| Formula | Symmetry | Method | Remark | Energy relative to the composition-weighted average of In3Ga2P3As2 and Al3Ga2P3As2 in their Cm forms [meV per atom] |
|---|---|---|---|---|
| Al2InGa2P3As2 | Cm | LDA | doubtful: it includes the strain energy of another functional's geometry | 3.707 |
| AlIn2Ga2P3As2 | Cm | PBE+D3(BJ) | doubtful: it includes the strain energy of another functional's geometry | 4.804 |